First-principles data

r2SCAN gives Cs2N2Cl (space group C2/m) an offset of the first spectral maximum above the first inflection of 0.5 eV.
r2SCAN predicts that Pr2NBr2F (space group Ibam) (element: N, hole: whole) has an offset of the first spectral maximum above the first inflection of 2.3 eV.
r2SCAN gives LiMnP2O7 (space group P21) (element: P, hole: whole) an offset of the first spectral maximum above the first inflection of 0.9 eV.
r2SCAN gives β-Cr2P2O7 an offset of the first spectral maximum above the first inflection of 3.6 eV.
r2SCAN predicts that Hf6ON (space group R-3) has an offset of the first spectral maximum above the first inflection of 3.8 eV.
r2SCAN predicts that LiMnVO4 (space group Cmcm) has an offset of the first spectral maximum above the first inflection of 0.5 eV.
r2SCAN gives NiSeO4 (space group Cmcm) an offset of the first spectral maximum above the first inflection of 0.5 eV.
r2SCAN gives Mg2NF (space group I41/amd) an offset of the first spectral maximum above the first inflection of 0.6 eV.
r2SCAN gives Tb3CuO6 (space group P-1) (element: O, hole: whole) an offset of the first spectral maximum above the first inflection of 0.4 eV.
r2SCAN gives beta-TaON (space group P21/c) an offset of the first spectral maximum above the first inflection of 2.1 eV.
r2SCAN gives Co3AlO6 (space group R3) (element: O, hole: whole) an offset of the first spectral maximum above the first inflection of 0.4 eV.
r2SCAN gives trirutile NiSb2O6 an offset of the first spectral maximum above the first inflection of 0.6 eV.
r2SCAN gives MnSn(PO4)2 (space group P21/m) an offset of the first spectral maximum above the first inflection of 1.1 eV.
r2SCAN predicts that alpha-NaFeO2 (space group R-3m) has an offset of the first spectral maximum above the first inflection of 0.7 eV.